Li₂BaSiTe₄ [I-42m], (100)-oriented surface, 7.5 Å film by HSE => surface energy γ 0.26 J/m^2
4H(a)-tantalum diselenide by TM => DOS near EF (about ±0.4 eV) 0.658 states/eV per atom
CrAuSe₄ [P2/m], neutral V_Se (next to 2 Cr and 1 Se), 24-atom cell, from the pure elements by GGA-PBEsol => energy of formation 1.32 eV
Hf₅AlSn₂ [C2/c], neutral Sn_Al, 32-atom cell, from the pure elements by r²SCAN => energy of formation -0.02 eV
Ni2SiO4 [Fd-3m], Se substituting for Ni, 1 in 8 by PBEsol+DMFT => largest persistent d-electron local moment in the paramagnet 1.894 Bohr magnetons, largest unscreened (instantaneous) d-shell local moment 1.924 Bohr magnetons
RuFe2Al3 [P4/mmm] by PBEsol+SOC => DOS near EF (about ±0.2 eV) 0.962 states/eV per atom, largest local magnetic moment (spin contribution) 0.819 Bohr magnetons, largest absolute orbital contribution to an atom's magnetic moment 0.047 Bohr magnetons
Ag₈Ga₂Sb [C2/m] by GGA-PBEsol => ρ 9.864 g/cm3, average nearest-neighbor distance 2.797 angstrom, cell parameter a 14.71 angstrom, unit cell dimension b 4.086 angstrom, cell length c 6.570 angstrom, conventional unit-cell parameter β 106.5 deg
Ti₅AlSn₂ [I4/mcm] by HSE => DOS near EF (about ±0.4 eV) 0.723 states/eV per atom
Cu₂CoSiO₅ [C2/m] by r²SCAN (remark: doubtful) => total magnetic moment per atom 0.56 μ_B/atom
Ta2Nb3Fe [Cm] by WC => total magnetic moment per atom 0.04 μ_B/atom
W₄Ru₃Co [Fmmm] by SevenNet-l3i5 (machine-learned potential) => volume 14.7 Å³/atom
In₃NAsSb [Cm] by r²SCAN => formation enthalpy -0.08 eV atom⁻¹